Computed values

GdMoO4Cl (space group C2/m)
functional: r²SCAN
valence-band separation Ev1 − Ev2 within the VBM spin channel: 0.21 eV

Y2MgCu (space group Cmcm)
functional: r²SCAN
L* (CIELAB colour): 77
CIELAB a*: 2
colour coordinate b*: -2
CIE 1976 a,b chroma: 3

Ba8IrO2 (space group C2/m)
functional: r2SCAN+rVV10
Ba 5d contribution to N(EF) in states per eV per Ba atom: 0.51
Ir 5d contribution to N(EF) in states per eV per Ir atom: 0.069
O 2p contribution to N(EF) in states per eV per O atom: 0.059

SiAs4Te7 (space group P-3m1)
functional: r2SCAN+rVV10
electron effective mass in the ab plane: 0.091 m0
electron effective mass me* along the c direction: 0.28 m0

Ra2CeNbO6 (space group C2/m)
functional: r2SCAN+U
EFG Vzz (Ra): -3.12 ×10²¹ V/m²
EFG asymmetry parameter η at the Ra site: 0.72
EFG Vzz (Nb): 0.19 ×10²¹ V/m²
EFG asymmetry parameter η at the Nb site: 0.53
modulus of the niobium nuclear quadrupole coupling e²Qq/h: 1.47 MHz
highest NQR transition frequency for Nb: 0.239 MHz

Cu11Ga (space group Cmmm)
functional: r²SCAN
modulus of elasticity in shear: 52.7 GPa
elastic modulus: 142 GPa
Poisson coefficient: 0.35
ρ: 9.11 g cm⁻³
inverse volume compressibility: 158 GPa
universal elastic anisotropy index: 2.1

Re2N (space group P63/mmc)
functional: r²SCAN
wavelength of the reflectance dip: 390 nm
reflectivity at the dip: 47 %

Pd6GeBi2 (space group Immm)
functional: r²SCAN
small-sphere absorption in water over the 400–700 nm range: 19 μm²/μm³
small-sphere absorption in water over the 700–1350 nm range: 4.7 μm²/μm³

Y4O4Te3 (space group Amm2)
functional: r2SCAN shifted to the HSE06 gap
a-axis refractive index at 589 nm: 3.26
refractive index nb at 589 nm: 2.73
index of refraction along c at a wavelength of 589 nm: 2.59

Ba2Al2Ge2P (space group C2/m)
functional: r²SCAN
closest Al–P contact distance: 2.36 Å
closest Al–Ge contact distance: 2.59 Å
closest Ba–P contact distance: 3.12 Å

TlNpS2Cl (space group P21/m)
functional: r2SCAN+rVV10 shifted to the HSE06 gap
refractive index n (λ → ∞): 2.37
optical dielectric constant: 5.63
refractive index n (λ = 589 nm): 2.61
long-wavelength birefringence: 0.227
birefringence at 589 nm: 0.323
direct-transition absorption onset at α = 1 × 10⁴ cm⁻¹: 2.20 eV

BaAcPuO6 (space group P-31c)
functional: r²SCAN
net magnetization: 0.1 μB per atom

Sr2Ir3AgSn4 (space group P-4m2)
functional: r²SCAN
density of states at the Fermi energy including spin-orbit interaction: 0.58 per eV per atom

AgPbOBr (space group P4/nmm)
functional: GW (G0W0 from r2SCAN)
calculated Eg: 1.5 eV

La[B(OH)4](SO4)·H2O (space group P-1)
functional: r2SCAN+rVV10
electron effective mass along b: 35 m0

Li3FeCuH6 (space group R-3m)
functional: r2SCAN shifted to the HSE06 gap
direct-transition absorption onset at α = 1 × 10⁴ cm⁻¹: 3.53 eV
calculated optical absorption onset relative to Eg: 0.24 eV
direct-transition absorption onset at α = 10 × 10⁴ cm⁻¹: 3.55 eV
coefficient of direct absorption for 589 nm light: 0.00 per μm
theoretical maximum power conversion efficiency of a 0.5 μm thick solar cell from direct absorption: 1.1 %

GdFe2B2 (space group I4/mmm)
functional: r²SCAN
Gd 5d contribution to N(EF) in states per eV per Gd atom: 0.23
Gd 4f contribution to N(EF) in states per eV per Gd atom: 0.027
Fe 3d contribution to N(EF) in states per eV per Fe atom: 0.51
B 2p contribution to N(EF) in states per eV per B atom: 0.13

MnTa2O6 (space group Pbcn)
functional: r2SCAN+U
n-type DOS effective mass: 5.0 m0
NC (300 K): 2.8e+20 cm⁻³
CB1–CB2 separation within the CBM spin channel: 0.00 eV
mh*: 21 m0
DOS effective mass m*_DOS (holes): 18 m0
valence band effective density of states Nv at room temperature: 1.9e+21 cm⁻³

Hg2PaF6 (space group P-31m)
functional: r²SCAN
Im ε_inter at ħω = 3 eV: 1.9
Im ε_inter at ħω = 5 eV: 0.61

Rb2H2Te (space group C2/c)
functional: r2SCAN+rVV10
modulus of the hydrogen nuclear quadrupole coupling e²Qq/h: 0.213 MHz
highest NQR transition frequency for H: 0.160 MHz
EFG Vzz (Te): -0.82 ×10²¹ V/m²
EFG asymmetry parameter η at the Te site: 0.15

Fr2NpF6 (space group P-3m1)
functional: r2SCAN+U
ΔHf: -3.6 eV atom⁻¹

VMnNi2 (space group P4/mmm)
functional: r²SCAN
L* (CIELAB colour): 84
CIELAB a*: -2
colour coordinate b*: 3
CIE 1976 a,b chroma: 4

La3Al5O12 garnet
functional: r²SCAN
average Bader volume of La: 17.1 Å3
average Bader volume of Al: 3.5 Å3
average Bader volume of O: 14.1 Å3

LaY4Ag5 (space group P4/mmm)
functional: r²SCAN
wavelength of the reflectance dip: 520 nm
reflectivity at the dip: 37 %